Simulation summary

According to r²SCAN, the recoil ejection of SiBr from the surface of Si(111), with one H on each top Si atom, then modified (H replaced by Br: 7.8 per nm²) (kick along the outward normal to the group SiBr as a whole, which has 3 Si-Si bonds to the surface and whose Si lies 2.23 Å below the highest atom, 1.15 nm² cell at 0 K) has a mean length of its Si-Si bonds to the surface (before the kick) of 2.35 Å, a Si-Br bond length within the group (before the kick) of 2.23 Å and a total Bader charge of the group (before the kick) of 0.03 e.